Task: estimate the r2SCAN+rVV10 result for the vanadium molybdenum boride VMoB₂ (Pm).
Answer: near-Fermi-level density of states (DOS, window half-width ≈ 0.4 eV) 0.431 states/eV per atom

Task: estimate the GLLB-SC result for NaS (Cmce) (+2.25% shear strain between [100] and [010]).
Answer: hole eff. mass (directional harmonic avg.) 1.777 m0

Q: What does WC give for CaZrIrAl intermetallic (F-43m)?
A: The Hill-averaged shear modulus G_H is 50.75 GPa, the Hill Young's modulus E_H is 134.3 GPa, the elastic stiffness c11 is 187.3 GPa, the elastic stiffness c12 is 96.48 GPa and the elastic stiffness c44 is 54.65 GPa.

Q: What does GW (G₀W₀@PBE) give for rutile GeO2 (P42/mnm) (+0.5% uniaxial strain along [100])?
A: The computed E_g^dir is 3.615 eV.
Measurements on unstrained GeO2 (rutile, P42/mnm) find a band gap of 4.68 eV.

Task: estimate the PBEsol result for InAsO₄ (P2₁/c) (remark: doubtful: two programs disagree under PBEsol).
Answer: hole eff. mass (directional harmonic avg.) 1.627 m0

Task: estimate the PET-OMat-S (machine-learned potential) result for InB3NP3 (Pm) (at 6 GPa).
Answer: mean atomic volume 12.8 Å³ per atom

Q: What does r²SCAN give for the strontium carbide SrC₆ (Pm-3m) (remark: doubtful)?
A: The theoretical density is 3.832 g/cm3 and the average nearest-neighbor distance at the 5-coordinate C site is 1.847 angstrom.

Task: estimate the DSH result for the barium manganese tungsten oxide BaMnWO₆ (P312).
Answer: computed VBM–CBM gap 4.21 eV

Q: What does LDA give for Pb2Mg4SSe5 (P3m1) (remark: doubtful: it includes the strain energy of another functional's geometry)?
A: The formation enthalpy is -0.95 eV/atom.

Task: estimate the PBEsol result for the lead calcium oxide PbCa₃O₄ (Pm-3m) (remark: doubtful).
Answer: static dielectric constant ε_0 38.8

Task: estimate the r2SCAN+D3(BJ) result for C₂H₆Cl₅SeTa (Cmc2₁) (+2.25% [001]/[100] shear strain) (remark: doubtful: the cell may not be fully relaxed).
Answer: computed E_g^dir 2.516 eV

Q: What does LDA give for Fe₃Al intermetallic (Fm-3m) (under biaxial strain of -2% in the (111) plane)?
A: The magnetic moment per atom is 0.77 Bohr magnetons per atom.
Experiment gives unstrained Fe3Al (Fm-3m) a saturation moment per atom of 1.3 μB.

Q: What does LDA give for CF₄ (C2/c) (external pressure of 2 GPa)?
A: The computed E_g^dir is 9.961 eV.

Task: estimate the LDA result for C₄H₆Cl₁₀Sn₄ (P-1).
Answer: average electron effective mass 1.44 m0

Task: estimate the HSEsol result for Pt₇Ni intermetallic (Fm-3m).
Answer: computed VBM–CBM gap 0.00 eV

Task: estimate the PBEsol result for the nickel cobalt germanide NiCo₄Ge₂ (R-3m) (under biaxial strain of +1.5% in the (0001) plane).
Answer: near-Fermi-level density of states (DOS, window half-width ≈ 0.2 eV) 1.068 states/eV per atom, spin polarization P close to the Fermi level -33.61 %, highest spin magnetic moment among all atomic sites 0.602 Bohr magnetons, energy relative to the unstrained structure 6.952 meV atom⁻¹ and mean in-plane stress (negative in compression) 6.139 GPa

Task: estimate the r²SCAN result for SnSi5C6 (P-4m2) (remark: doubtful).
Answer: hole eff. mass (directional harmonic avg.) 0.565 m0

Task: estimate the PET-OMAD-S (machine-learned potential) result for MgScInAl intermetallic (Pmmm).
Answer: formation enthalpy -0.35 eV/atom

Q: What does r²SCAN give for the indium copper antimonide InCuSb (F-43m)?
A: The near-Fermi-level density of states (DOS, window half-width ≈ 0.2 eV) is 0.394 states/eV per atom, the Hill-averaged shear modulus G_H is 13.55 GPa, the Hill Young's modulus E_H is 38.27 GPa, the elastic stiffness c11 is 109.6 GPa, the elastic stiffness c12 is 54.30 GPa and the elastic stiffness c44 is 8.04 GPa.

Task: estimate the r²SCAN result for AgAuNiSn intermetallic (P3m1) (external pressure of 5 GPa) (remark: doubtful).
Answer: mean magnitude of the group velocity on the Fermi surface 6.442 10⁵ m/s

Q: What does M06-SX give for MgAg2ZrSe4 (I-4) (+3.6% biaxial strain in the (001) plane, other dimensions held)?
A: The computed VBM–CBM gap is 2.85 eV.

Task: estimate the PET-MAD-S 1.6 (machine-learned potential) result for Y3InN2 (P63/mmc).
Answer: elastic stiffness c44 64.40 GPa, Voigt-Reuss-Hill Poisson ratio ν_VRH 0.236, longitudinal acoustic velocity (polycrystalline average) 5.763 km/s, transverse elastic wave velocity in the polycrystal 3.389 km/s and Debye temperature from elastic wave velocities 420.3 K

Task: estimate the PET-MAD-S 1.6 (machine-learned potential) result for the scandium cobalt gallium germanide Sc₃CoGa₃Ge₂ (P-62m) (under uniaxial strain of -1.5% in the [1-100] direction).
Answer: mean atomic volume 16.5 Å³ per atom

Q: What does r²SCAN give for the zirconium sulfide Zr₅S₄ (I4/m) (under biaxial strain of +1.5% in the (001) plane)?
A: The unit-cell edge length a is 10.36 angstrom, the cell length c is 3.512 angstrom, the theoretical density is 5.154 g/cm3, the ⟨d_NN⟩ is 2.653 angstrom, the shortest bond length from Zr to its first coordination sphere is 2.643 angstrom and the maximum first-shell bond length around zirconium is 3.039 angstrom.